Relaxed structures from a DFT study of Ru substituting for Sc at the Σ3 (112)[1-10] symmetric tilt grain boundary in L12 Al3Sc

They can include metastable forms and reference structures, such as a clean host or a free molecule. Learned potentials proposed many of the starting structures, and made any amorphous part.

A slab (Al180RuSc59, net moment 0.5 μB), relaxed in r2SCAN with the first 40 atoms held:
240
Lattice="11.5587 7.0782 0 -11.5587 7.0782 0 0 0 37.88" pbc="T T F"
Sc -2.837 4.815 17.928
Sc 2.929 4.818 17.918
Sc -2.837 11.892 17.928
Sc 2.929 11.896 17.918
Al -5.735 4.847 17.97
Al 0.047 4.75 18.023
Al 5.824 4.847 17.97
Al 0.047 11.828 18.023
Al -9.948 7.14 18.99
Al -1.516 7.138 18.99
Al 1.611 7.14 18.99
Al 10.043 7.139 18.99
Al -7.164 7.185 18.992
Al -4.304 7.18 18.992
Al 4.395 7.185 18.992
Al 7.255 7.18 18.992
Sc 0.047 2.251 20.009
Sc 0.047 9.329 20.009
Al -7.126 4.617 20.231
Al -4.346 4.615 20.234
Al 4.433 4.617 20.231
Al 7.213 4.615 20.234
Al -1.445 4.704 20.295
Al 1.534 4.707 20.292
Al -1.445 11.782 20.295
Al 1.534 11.785 20.292
Sc -2.911 2.212 20.728
Sc 2.998 2.212 20.741
Al -5.736 9.197 20.747
Al 5.823 9.198 20.747
Sc -2.911 9.29 20.728
Sc 2.998 9.29 20.741
Al -7.139 6.947 21.748
Al 4.42 6.946 21.748
Al -10.132 7.026 21.709
Al -1.352 7.026 21.714
Al 1.427 7.026 21.709
Al 10.207 7.026 21.714
Al -4.331 6.947 21.751
Al 7.228 6.947 21.751
Al -2.33 7.102 6.405
Al -4.912 6.655 6.454
Al 9.185 7.186 6.462
Al 0.191 7.728 6.596
Al 6.209 7.118 6.69
Al 0.388 1.031 6.769
Al -6.812 8.52 6.829
Al 2.569 2.912 7.122
Al -1.625 9.656 7.136
Al 1.746 9.7 7.065
Al -1.633 2.599 7.215
Al -4.269 9.308 7.217
Al 4.467 9.36 7.2
Al 7.335 9.455 7.297
Sc -0.033 12.202 7.413
Sc 0.266 4.904 7.5
Al 5.335 4.689 7.814
Al -5.729 4.681 8.006
Sc -3.151 11.943 7.973
Sc 3.053 11.905 8.021
Sc -2.942 4.867 8.101
Ru 2.927 4.87 8.695
Al 1.608 7.127 8.78
Al 4.342 7.089 8.808
Al -9.946 7.193 8.883
Al -1.355 7.163 8.898
Al 10.143 7.239 8.934
Al -7.147 7.144 9.006
Al -4.273 7.215 9.008
Al 7.32 7.251 9.069
Al 2.958 9.492 9.641
Sc 0.066 9.558 9.645
Sc 0.106 2.493 9.699
Al -2.858 9.548 9.711
Al -2.82 2.474 9.791
Al 2.962 2.538 9.827
Sc 5.831 9.513 9.837
Sc -5.74 9.56 9.768
Al -1.38 11.944 10.426
Al 1.446 11.944 10.445
Al -1.351 4.856 10.511
Al -7.189 4.817 10.579
Al -4.289 4.827 10.601
Al 7.258 4.839 10.589
Al 1.424 4.869 10.614
Al 4.411 4.84 10.659
Al 0.058 0.129 11.39
Al -5.734 7.2 11.44
Sc -2.826 7.192 11.438
Al 0.059 7.22 11.391
Sc 2.938 7.2 11.418
Sc -8.628 7.21 11.452
Al 5.822 7.185 11.453
Sc 8.731 7.192 11.481
Al -1.38 9.564 12.218
Al 1.487 9.566 12.211
Al -1.375 2.48 12.268
Al 1.481 2.489 12.275
Al -4.28 9.549 12.27
Al 4.376 9.535 12.291
Al 7.28 9.549 12.307
Al -7.165 9.556 12.302
Sc 0.045 11.922 13.037
Sc -5.736 4.837 13.081
Al -2.831 4.827 13.083
Al 2.927 4.833 13.1
Sc 5.839 4.844 13.105
Sc 0.04 4.855 13.08
Al -2.826 11.894 13.065
Al 2.919 11.904 13.062
Al -10.072 7.209 13.935
Al -7.187 7.212 13.937
Al -4.274 7.211 13.934
Al -1.389 7.219 13.93
Al 1.488 7.222 13.932
Al 4.364 7.217 13.943
Al 10.174 7.209 13.945
Al 7.281 7.213 13.951
Al 0.046 2.48 14.812
Sc 2.942 2.478 14.848
Al -5.728 9.572 14.817
Sc -2.84 9.556 14.826
Al 0.045 9.557 14.785
Sc 2.933 9.563 14.831
Al 5.824 9.571 14.818
Sc -2.843 2.477 14.851
Al -7.184 4.864 15.547
Al 1.475 11.924 15.547
Al -4.283 4.866 15.553
Al -1.39 4.852 15.558
Al 1.479 4.853 15.555
Al 4.377 4.87 15.554
Al 7.284 4.864 15.555
Al -1.381 11.922 15.551
Sc -5.734 7.219 16.41
Sc 5.827 7.219 16.417
Sc 0.047 0.114 16.476
Al -8.611 7.214 16.456
Al -2.857 7.216 16.459
Sc 0.044 7.196 16.473
Al 2.948 7.222 16.457
Al 8.705 7.214 16.466
Al -1.449 9.475 17.449
Al 1.542 9.475 17.449
Al -1.451 2.393 17.461
Al 1.544 2.394 17.456
Al -7.154 9.505 17.568
Al -4.306 9.503 17.567
Al 4.404 9.508 17.557
Al 7.249 9.504 17.572
Al -2.857 4.577 22.625
Al 2.944 4.574 22.623
Al -2.857 11.655 22.625
Al 2.943 11.652 22.623
Sc -5.739 4.563 22.656
Sc 0.046 4.616 22.652
Sc 5.819 4.563 22.656
Sc 0.046 11.694 22.651
Al -1.382 2.222 23.289
Al 1.465 2.219 23.291
Al -4.29 9.28 23.35
Al -1.382 9.3 23.288
Al 1.466 9.298 23.291
Al 7.269 9.28 23.35
Al -7.175 9.281 23.356
Al 4.383 9.281 23.355
Sc -8.63 6.974 24.237
Al -5.73 6.966 24.233
Al 0.036 6.984 24.223
Sc 2.929 6.974 24.237
Al 5.828 6.965 24.233
Al 0.036 14.063 24.223
Sc -2.843 6.971 24.262
Sc 8.715 6.971 24.262
Al -7.178 4.61 25.11
Al -4.293 4.611 25.101
Al -1.399 4.611 25.089
Al 1.488 4.612 25.101
Al 4.381 4.61 25.11
Al 7.265 4.611 25.101
Al -1.399 11.69 25.089
Al 1.488 11.69 25.1
Al -2.841 2.235 25.895
Sc 0.035 2.249 25.861
Al 2.933 2.243 25.914
Sc -5.723 9.32 25.879
Al -2.841 9.313 25.895
Sc 0.035 9.328 25.861
Al 2.933 9.321 25.914
Sc 5.836 9.32 25.879
Al -10.111 6.968 26.728
Al -7.14 6.963 26.731
Al 1.448 6.968 26.729
Al 4.419 6.963 26.732
Al -4.29 6.959 26.797
Al -1.398 6.962 26.791
Al 7.269 6.959 26.797
Al 10.16 6.962 26.791
Sc -2.843 4.563 27.541
Sc -2.844 11.641 27.541
Al -5.717 4.586 27.649
Al 0.029 4.587 27.64
Sc 2.933 4.627 27.608
Al 5.842 4.586 27.65
Al 0.028 11.665 27.639
Sc 2.933 11.705 27.608
Al 1.449 2.273 28.44
Al -7.139 9.352 28.442
Al 1.449 9.351 28.44
Al 4.42 9.352 28.442
Al -1.379 2.227 28.45
Al -4.306 9.302 28.456
Al -1.379 9.305 28.45
Al 7.253 9.303 28.455
Al -8.625 7.113 28.991
Al 2.934 7.113 28.991
Al -2.844 6.848 29.33
Al 8.715 6.848 29.329
Sc -5.774 6.954 29.366
Sc 0.089 6.952 29.363
Sc 5.785 6.954 29.366
Sc 0.089 14.031 29.363
Al -7.057 4.49 30.185
Al -4.261 4.541 30.177
Al -1.426 4.542 30.18
Al 1.366 4.492 30.178
Al 4.501 4.49 30.185
Al 7.298 4.541 30.177
Al -1.426 11.62 30.18
Al 1.365 11.57 30.178
Sc -2.84 2.107 30.911
Sc 2.938 2.116 30.923
Al 0.013 2.339 30.922
Sc -2.841 9.185 30.911
Sc 2.938 9.194 30.923
Al -5.701 9.417 30.929
Al 0.013 9.417 30.922
Al 5.858 9.417 30.928
Al -8.632 6.219 31.404
Al 2.927 6.219 31.404

A slab (Al180RuSc59, net moment 1.2 μB), relaxed in r2SCAN with the first 40 atoms held:
240
Lattice="11.5587 7.0782 0 -11.5587 7.0782 0 0 0 37.88" pbc="T T F"
Sc -2.837 4.815 17.928
Sc 2.929 4.818 17.918
Sc -2.837 11.892 17.928
Sc 2.929 11.896 17.918
Al -5.735 4.847 17.97
Al 0.047 4.75 18.023
Al 5.824 4.847 17.97
Al 0.047 11.828 18.023
Al -9.948 7.14 18.99
Al -1.516 7.138 18.99
Al 1.611 7.14 18.99
Al 10.043 7.139 18.99
Al -7.164 7.185 18.992
Al -4.304 7.18 18.992
Al 4.395 7.185 18.992
Al 7.255 7.18 18.992
Sc 0.047 2.251 20.009
Sc 0.047 9.329 20.009
Al -7.126 4.617 20.231
Al -4.346 4.615 20.234
Al 4.433 4.617 20.231
Al 7.213 4.615 20.234
Al -1.445 4.704 20.295
Al 1.534 4.707 20.292
Al -1.445 11.782 20.295
Al 1.534 11.785 20.292
Sc -2.911 2.212 20.728
Sc 2.998 2.212 20.741
Al -5.736 9.197 20.747
Al 5.823 9.198 20.747
Sc -2.911 9.29 20.728
Sc 2.998 9.29 20.741
Al -7.139 6.947 21.748
Al 4.42 6.946 21.748
Al -10.132 7.026 21.709
Al -1.352 7.026 21.714
Al 1.427 7.026 21.709
Al 10.207 7.026 21.714
Al -4.331 6.947 21.751
Al 7.228 6.947 21.751
Al -2.917 7.231 6.439
Al 9.051 7.178 6.484
Al 0.185 0.517 6.591
Al -0.14 6.79 6.658
Al 6.053 7.269 6.673
Al -5.725 7.38 6.666
Al 1.46 9.313 7.212
Al 4.29 9.338 7.151
Al -1.437 9.378 7.226
Al -7.35 9.535 7.187
Al -4.201 9.508 7.215
Al 7.499 9.506 7.222
Al -1.34 2.596 7.288
Al 1.409 2.727 7.26
Sc -0.032 11.98 7.561
Al -5.697 4.829 7.892
Al 5.752 4.812 7.891
Sc -2.762 4.857 8.028
Sc 2.89 4.902 7.999
Sc 2.986 11.79 7.995
Sc -2.947 11.888 8.079
Ru 0.048 4.82 8.21
Al -10.003 7.177 8.825
Al 1.376 7.132 8.92
Al -7.206 7.176 8.901
Al -4.22 7.192 8.933
Al 4.34 7.192 8.916
Al 10.166 7.202 8.932
Al -1.391 7.161 8.985
Al 7.347 7.226 8.998
Al 2.944 2.469 9.712
Sc -5.726 9.546 9.744
Al 2.917 9.508 9.734
Sc 5.822 9.542 9.734
Sc 0.068 2.447 9.824
Al -2.829 2.47 9.774
Al -2.84 9.538 9.769
Sc 0.035 9.564 9.786
Al -7.186 4.829 10.531
Al -4.275 4.836 10.54
Al 4.355 4.849 10.541
Al -1.335 4.859 10.525
Al 1.434 4.866 10.504
Al -1.375 11.943 10.511
Al 1.469 11.937 10.476
Al 7.257 4.843 10.577
Al 0.061 0.108 11.423
Sc -8.625 7.205 11.425
Al -5.742 7.188 11.4
Sc 2.923 7.2 11.448
Al 5.813 7.199 11.412
Sc -2.854 7.195 11.465
Al 0.043 7.215 11.455
Sc 8.724 7.196 11.468
Al -1.398 2.485 12.288
Al 1.5 2.49 12.276
Al -7.172 9.555 12.257
Al -4.298 9.557 12.274
Al -1.404 9.56 12.282
Al 1.493 9.566 12.265
Al 4.386 9.553 12.264
Al 7.261 9.55 12.269
Sc -5.732 4.848 13.064
Al -2.837 4.827 13.078
Sc 0.046 4.843 13.089
Al 2.926 4.837 13.076
Sc 5.818 4.851 13.075
Al -2.84 11.904 13.082
Sc 0.049 11.92 13.064
Al 2.931 11.907 13.056
Al -10.066 7.206 13.941
Al -7.188 7.215 13.921
Al -4.288 7.214 13.935
Al 1.486 7.213 13.946
Al 4.37 7.218 13.93
Al 7.274 7.216 13.938
Al -1.4 7.209 13.955
Al 10.167 7.208 13.951
Sc -2.85 2.479 14.839
Al 0.045 2.474 14.818
Sc 2.94 2.483 14.831
Al -5.737 9.574 14.799
Sc -2.854 9.557 14.846
Al 0.042 9.558 14.813
Sc 2.939 9.562 14.833
Al 5.824 9.575 14.796
Al -7.181 4.871 15.541
Al 4.378 4.87 15.545
Al -1.391 4.847 15.562
Al 1.478 4.848 15.558
Al -4.288 4.866 15.55
Al 7.272 4.868 15.551
Al -1.389 11.925 15.556
Al 1.48 11.928 15.55
Sc -5.736 7.223 16.408
Sc 5.824 7.224 16.41
Sc 0.046 0.113 16.48
Al -8.61 7.217 16.451
Al -2.862 7.215 16.464
Sc 0.044 7.193 16.482
Al 2.949 7.22 16.459
Al 8.699 7.215 16.462
Al 1.543 2.396 17.45
Al -1.45 2.395 17.454
Al -1.453 9.473 17.456
Al 1.544 9.474 17.452
Al -7.158 9.506 17.555
Al -4.311 9.503 17.57
Al 4.403 9.507 17.559
Al 7.249 9.504 17.569
Al -2.857 4.577 22.625
Al 2.944 4.574 22.623
Al -2.857 11.655 22.625
Al 2.944 11.652 22.624
Sc -5.739 4.563 22.656
Sc 0.046 4.615 22.652
Sc 5.819 4.563 22.656
Sc 0.046 11.694 22.651
Al -1.382 2.222 23.289
Al 1.465 2.219 23.291
Al -1.382 9.3 23.288
Al 1.465 9.298 23.29
Al 7.269 9.28 23.35
Al -7.175 9.28 23.356
Al -4.29 9.28 23.35
Al 4.383 9.281 23.355
Sc -8.63 6.974 24.238
Al -5.73 6.966 24.233
Al 0.036 6.984 24.223
Sc 2.929 6.974 24.236
Al 5.828 6.965 24.233
Al 0.036 14.063 24.223
Sc -2.843 6.971 24.262
Sc 8.716 6.971 24.262
Al -7.177 4.61 25.11
Al -4.293 4.611 25.101
Al -1.399 4.611 25.089
Al 1.488 4.612 25.101
Al 4.381 4.61 25.111
Al 7.265 4.611 25.101
Al -1.399 11.69 25.089
Al 1.488 11.69 25.1
Al -2.841 2.235 25.895
Sc 0.035 2.249 25.861
Al 2.933 2.243 25.915
Sc -5.723 9.32 25.879
Al -2.841 9.313 25.895
Sc 0.035 9.328 25.861
Al 2.933 9.321 25.914
Sc 5.836 9.32 25.878
Al -10.11 6.968 26.729
Al -7.14 6.963 26.732
Al 1.448 6.968 26.728
Al 4.419 6.963 26.731
Al -4.29 6.959 26.797
Al -1.398 6.962 26.791
Al 7.269 6.959 26.797
Al 10.16 6.962 26.792
Sc -2.843 4.563 27.541
Sc -2.843 11.641 27.541
Al -5.717 4.586 27.649
Al 0.028 4.587 27.64
Sc 2.933 4.628 27.609
Al 5.842 4.586 27.65
Al 0.029 11.665 27.64
Sc 2.933 11.706 27.608
Al 1.449 2.273 28.44
Al -7.139 9.352 28.442
Al 1.448 9.352 28.44
Al 4.42 9.353 28.442
Al -1.379 2.226 28.45
Al -4.305 9.302 28.456
Al -1.379 9.305 28.45
Al 7.253 9.302 28.455
Al -8.625 7.112 28.992
Al 2.934 7.116 28.989
Al -2.843 6.848 29.329
Al 8.715 6.848 29.329
Sc -5.773 6.953 29.366
Sc 0.09 6.952 29.363
Sc 5.784 6.953 29.366
Sc 0.089 14.03 29.364
Al -7.058 4.491 30.185
Al -4.261 4.541 30.177
Al -1.426 4.542 30.18
Al 1.365 4.491 30.178
Al 4.503 4.489 30.185
Al 7.298 4.541 30.178
Al -1.426 11.62 30.18
Al 1.366 11.571 30.178
Sc -2.841 2.107 30.911
Sc 2.938 2.116 30.923
Al 0.013 2.339 30.923
Sc -2.84 9.185 30.911
Sc 2.938 9.194 30.923
Al -5.7 9.416 30.929
Al 0.013 9.417 30.922
Al 5.858 9.417 30.928
Al -8.632 6.218 31.405
Al 2.928 6.219 31.4

A slab (Al180RuSc59), relaxed in r2SCAN with the first 40 atoms held:
240
Lattice="11.5587 7.0782 0 -11.5587 7.0782 0 0 0 37.88" pbc="T T F"
Sc -2.837 4.815 17.928
Sc 2.929 4.818 17.918
Sc -2.837 11.892 17.928
Sc 2.929 11.896 17.918
Al -5.735 4.847 17.97
Al 0.047 4.75 18.023
Al 5.824 4.847 17.97
Al 0.047 11.828 18.023
Al -9.948 7.14 18.99
Al -1.516 7.138 18.99
Al 1.611 7.14 18.99
Al 10.043 7.139 18.99
Al -7.164 7.185 18.992
Al -4.304 7.18 18.992
Al 4.395 7.185 18.992
Al 7.255 7.18 18.992
Sc 0.047 2.251 20.009
Sc 0.047 9.329 20.009
Al -7.126 4.617 20.231
Al -4.346 4.615 20.234
Al 4.433 4.617 20.231
Al 7.213 4.615 20.234
Al -1.445 4.704 20.295
Al 1.534 4.707 20.292
Al -1.445 11.782 20.295
Al 1.534 11.785 20.292
Sc -2.911 2.212 20.728
Sc 2.998 2.212 20.741
Al -5.736 9.197 20.747
Al 5.823 9.198 20.747
Sc -2.911 9.29 20.728
Sc 2.998 9.29 20.741
Al -7.139 6.947 21.748
Al 4.42 6.946 21.748
Al -10.132 7.026 21.709
Al -1.352 7.026 21.714
Al 1.427 7.026 21.709
Al 10.207 7.026 21.714
Al -4.331 6.947 21.751
Al 7.228 6.947 21.751
Al -2.678 7.29 6.521
Al -0.028 0.57 6.607
Al 0.051 7.735 6.584
Al 8.732 6.683 6.663
Al -5.474 7.142 6.695
Al 5.786 7.254 6.66
Al 1.719 2.522 7.131
Al -1.692 2.49 7.192
Al -7.032 9.379 7.206
Al 4.367 9.481 7.224
Al 1.614 9.701 7.16
Al 7.276 9.355 7.277
Al -4.218 9.586 7.397
Al -1.653 9.652 7.359
Sc -0.031 4.968 7.478
Sc -0.17 12.056 7.581
Al -5.811 4.752 7.985
Sc -3.03 4.821 8.047
Sc 3.132 4.801 7.984
Al 6.049 4.854 7.976
Sc 2.981 11.901 8.038
Ru -2.931 11.799 8.512
Al 1.551 7.188 8.75
Al -10.039 7.194 8.78
Al -7.155 7.192 8.927
Al -1.42 7.206 8.924
Al 10.087 7.19 8.943
Al 7.316 7.122 8.987
Al 4.385 7.218 8.957
Al -4.224 7.265 9.04
Sc 0.047 2.483 9.675
Al 2.962 2.459 9.697
Al 2.939 9.538 9.716
Sc 0.057 9.563 9.739
Al -2.861 2.442 9.753
Sc 5.832 9.536 9.825
Sc -5.728 9.566 9.855
Al -2.843 9.558 9.853
Al 1.461 4.872 10.419
Al -1.37 4.864 10.463
Al -1.368 11.94 10.546
Al 1.441 11.963 10.471
Al -7.202 4.842 10.571
Al -4.303 4.848 10.591
Al 4.396 4.857 10.557
Al 7.277 4.839 10.654
Al 0.052 0.133 11.382
Sc -8.637 7.211 11.42
Al -5.746 7.196 11.45
Al 0.06 7.202 11.382
Sc 2.933 7.201 11.419
Al 5.829 7.186 11.44
Sc -2.835 7.196 11.485
Sc 8.722 7.204 11.492
Al -1.383 2.488 12.245
Al 1.486 2.5 12.222
Al 1.489 9.566 12.248
Al -7.187 9.549 12.297
Al 7.273 9.55 12.295
Al -4.287 9.551 12.331
Al -1.38 9.561 12.284
Al 4.372 9.552 12.287
Sc 0.049 4.852 13.04
Sc -5.734 4.84 13.085
Al -2.828 4.826 13.082
Al 2.921 4.832 13.056
Sc 5.818 4.845 13.094
Al -2.826 11.904 13.097
Sc 0.055 11.933 13.06
Al 2.923 11.913 13.066
Al -10.07 7.219 13.93
Al -7.196 7.215 13.934
Al -1.385 7.209 13.947
Al 1.485 7.214 13.929
Al 4.363 7.214 13.935
Al 10.173 7.218 13.949
Al -4.278 7.211 13.954
Al 7.28 7.217 13.955
Sc -2.843 2.483 14.84
Al 0.047 2.483 14.795
Sc 2.935 2.486 14.831
Al -5.739 9.575 14.825
Al 0.05 9.557 14.809
Sc 2.936 9.559 14.835
Al 5.823 9.571 14.814
Sc -2.844 9.557 14.854
Al -7.185 4.868 15.546
Al 1.474 4.852 15.546
Al 4.369 4.871 15.548
Al 1.48 11.93 15.549
Al -1.383 4.848 15.552
Al -4.282 4.864 15.554
Al 7.275 4.87 15.558
Al -1.381 11.93 15.559
Sc -5.735 7.218 16.414
Sc 5.822 7.22 16.414
Sc 0.048 0.119 16.475
Al -8.611 7.219 16.453
Al -2.857 7.213 16.465
Sc 0.045 7.194 16.479
Al 2.946 7.217 16.453
Al 8.702 7.218 16.465
Al 1.545 2.397 17.45
Al 1.543 9.473 17.45
Al -1.449 2.396 17.454
Al -1.449 9.473 17.459
Al -7.157 9.506 17.559
Al -4.31 9.503 17.578
Al 4.401 9.506 17.561
Al 7.25 9.504 17.571
Al -2.857 4.577 22.625
Al 2.944 4.574 22.624
Al -2.857 11.655 22.625
Al 2.944 11.652 22.624
Sc -5.739 4.563 22.657
Sc 0.046 4.615 22.651
Sc 5.82 4.564 22.656
Sc 0.046 11.694 22.652
Al -1.382 2.222 23.289
Al 1.465 2.22 23.291
Al -1.382 9.3 23.289
Al 1.465 9.297 23.291
Al 7.269 9.28 23.35
Al -7.175 9.281 23.355
Al -4.29 9.28 23.35
Al 4.383 9.281 23.356
Sc -8.63 6.974 24.237
Al -5.73 6.966 24.233
Al 0.036 6.984 24.223
Sc 2.929 6.974 24.237
Al 5.829 6.966 24.233
Al 0.036 14.063 24.223
Sc -2.843 6.972 24.262
Sc 8.715 6.971 24.262
Al -7.177 4.61 25.111
Al -4.293 4.611 25.101
Al -1.399 4.612 25.089
Al 1.488 4.613 25.1
Al 4.381 4.61 25.111
Al 7.265 4.611 25.101
Al -1.399 11.69 25.09
Al 1.488 11.691 25.101
Al -2.841 2.235 25.895
Sc 0.035 2.25 25.861
Al 2.933 2.243 25.914
Sc -5.723 9.32 25.879
Al -2.841 9.313 25.895
Sc 0.035 9.328 25.861
Al 2.933 9.321 25.915
Sc 5.836 9.32 25.879
Al -10.111 6.968 26.729
Al -7.14 6.963 26.732
Al 1.448 6.968 26.729
Al 4.419 6.963 26.732
Al -4.289 6.959 26.797
Al -1.399 6.962 26.791
Al 7.269 6.959 26.797
Al 10.16 6.962 26.792
Sc -2.843 4.563 27.541
Sc -2.844 11.642 27.541
Al -5.717 4.586 27.65
Al 0.029 4.588 27.64
Sc 2.933 4.628 27.608
Al 5.842 4.586 27.65
Al 0.028 11.666 27.64
Sc 2.933 11.706 27.609
Al 1.449 2.274 28.44
Al -7.139 9.353 28.442
Al 1.449 9.352 28.44
Al 4.42 9.352 28.442
Al -1.379 2.227 28.45
Al -4.306 9.303 28.456
Al -1.379 9.305 28.451
Al 7.253 9.303 28.456
Al -8.625 7.114 28.991
Al 2.934 7.113 28.992
Al -2.844 6.848 29.33
Al 8.715 6.848 29.33
Sc -5.774 6.954 29.367
Sc 0.089 6.953 29.363
Sc 5.785 6.954 29.366
Sc 0.089 14.031 29.364
Al -7.057 4.49 30.185
Al -4.26 4.542 30.177
Al -1.425 4.542 30.18
Al 1.366 4.492 30.178
Al 4.501 4.491 30.185
Al 7.298 4.542 30.177
Al -1.426 11.621 30.18
Al 1.365 11.57 30.178
Sc -2.84 2.108 30.911
Sc 2.938 2.115 30.924
Al 0.013 2.34 30.923
Sc -2.841 9.186 30.911
Sc 2.938 9.195 30.923
Al -5.701 9.417 30.929
Al 0.013 9.417 30.923
Al 5.858 9.417 30.928
Al -8.632 6.218 31.403
Al 2.927 6.22 31.404
